Computed values

| compound | system | theory | remark | result |
|---|---|---|---|---|
| thermal ALD of RhAl on Al/Rh-terminated RhAl(110) from RhCp(CO)2, then Al(CH3)3, then H2 | doses: 10 Pa for 2 s then 100 Pa for 10 s then 100 Pa for 10 s, with 5 s purges | a mean-field microkinetic model on optB88-vdW//rev-vdW-DF2 (worse than guessing on published processes) | this model missed its lab check; the model has no sink for the precursor's carbon, so any that stays limits growth; self-limited growth, off the film's composition; the amount may depend on the film's assumed reach; the cycles swing, perhaps falsely, and their mean is taken | net Al GPC at 400 °C 17 atoms/nm²; net Rh GPC at 400 °C 8.4 atoms/nm² |
| TiAl thermal ALD recipe (substrate: Al-terminated γ-TiAl(110), pulse order: Ti(CH3)Cl3, AlCl3, H2) | doses: 10 Pa for 2 s then 100 Pa for 10 s then 100 Pa for 10 s, with 5 s purges | a mean-field microkinetic model on rev-vdW-DF2 (worse than guessing on published processes) | this model missed its lab check; growth from the precursor alone may be false; the model has no sink for the precursor's carbon, so any that stays limits growth; saturation is unsure, as dense layers rebuild the surface; no growth of TiAl, with solid TiC favoured; that may be false, as this functional puts deposition too far uphill; not yet steady | net Al GPC at 100 °C 0.00 atoms/nm²; net Ti GPC at 100 °C 0.00 atoms/nm² |
| thermal ALD of CuAl2 on Al-terminated θ-CuAl2(001) from Cu(acac)2, then Al(CH3)3 | doses: 10 Pa for 2 s then 100 Pa for 10 s, with 5 s purges, acac: acetylacetonate | a mean-field microkinetic model on optB88-vdW//rev-vdW-DF2 (worse than guessing on published processes) | this model missed its lab check; the precursor already loosens a ligand as it lands; the model has no sink for the precursor's carbon, so any that stays limits growth; saturation is unsure, as dense layers rebuild the surface; the cycles deposit an excess of the co-reactant's metal, with solid Al2O3 favoured; the co-reactant alone keeps depositing its own metal | net Al GPC at 400 °C 2.8 atoms/nm²; net Cu GPC at 400 °C 0.00 atoms/nm² |
| thermal ALD of Al3Ta on Al-terminated Al3Ta(110) from TaCp(CO)4, then Al(C2H5)3 | doses: 10 Pa for 2 s then 100 Pa for 10 s, with 5 s purges | a mean-field microkinetic model on r2SCAN+rVV10//rev-vdW-DF2 (worse than guessing on published processes) | this model missed its lab check; the model has no sink for the precursor's carbon, so any that stays limits growth; no growth of Al3Ta, with solid C favoured; that may be false, as this functional puts deposition too far uphill; the co-reactant alone keeps depositing its own metal | net Al GPC at 200 °C 0.00 atoms/nm²; net Ta GPC at 200 °C 0.00 atoms/nm² |